Computed values

r²SCAN gives monoclinic Ga4AlAsSb4 (space group Cm, #8) a hole mass (harmonic mean over directions) of 0.091 m_e.